DFT results

Compound & Space group & Method & Density [g cm⁻³] & Formation energy with respect to competing phases [meV per atom] & Cohesion energy [eV/atom] \\
\hline
RhAlLa2O6 & No. 26 & r2SCAN & 7.14 & 20 & 6.38 \\